Simulation summary

* rhombohedral TaBSe in R-3m, rhombohedral: r2SCAN+rVV10 shear modulus 52.8 GPa, Young's modulus 130 GPa, Poisson ratio 0.23, density 9.97 g/cm³, hydrostatic bulk modulus 62.0 GPa, universal anisotropy index 4.8